DFT results

compound & space group & case & method & strain energy (at 12.2% shear strain) [meV/atom] & strain energy (at 14% shear strain) [meV/atom] \\
\hline
Co & P6$_3$/mmc & pure shear stress on the (11-22) plane in the [11-2-3] direction & DFT (PBEsol) & 57.3 & 69.3 \\